Calculated properties

Calculations on C₂H₉AsN₄O₄S [P1̄, #2] with hybrid DFT (HSE06) yield a computed smallest valence-to-conduction band separation at the same k-point of 4.60 eV and a computed Eg (with SOC) of 4.52 eV.
With r2SCAN+rVV10, we obtain for Sr₂CaBiN [P4/mmm, #123] a computed smallest valence-to-conduction band separation at the same k-point of 0.37 eV and a computed Eg (with SOC) of 0.07 eV.
Calculations on pyrochlore Cd₂Ru₂O₇ with hybrid DFT (HSE06) yield a computed smallest valence-to-conduction band separation at the same k-point of 1.54 eV.
With hybrid DFT (HSE06), we obtain for SrSn₂P₂ [R3̄m, #166] a computed smallest valence-to-conduction band separation at the same k-point of 0.21 eV, a computed Eg (with SOC) of 0.06 eV and a computed smallest same-k valence-to-conduction gap with SOC of 0.17 eV.
Calculations on HgAs₂S₄ [C2/m, #12] with hybrid DFT (HSE06) yield a computed smallest valence-to-conduction band separation at the same k-point of 1.98 eV, a computed Eg (with SOC) of 1.97 eV and a computed smallest same-k valence-to-conduction gap with SOC of 1.97 eV.
With hybrid DFT (HSE06), we obtain for MgCr2S4 [P-3m1] a computed smallest valence-to-conduction band separation at the same k-point of 2.40 eV.
Calculations on K₂CrCl₄ (potassium tetrachlorochromate(II)) [I4/mmm, #139] with hybrid DFT (HSE06) yield a computed smallest valence-to-conduction band separation at the same k-point of 1.85 eV.
Calculations on AgTaF₆ (silver hexafluorotantalate) [R3̄, #148] with hybrid DFT (HSE06) yield a computed smallest valence-to-conduction band separation at the same k-point of 5.57 eV, a computed Eg (with SOC) of 5.26 eV and a computed smallest same-k valence-to-conduction gap with SOC of 5.36 eV.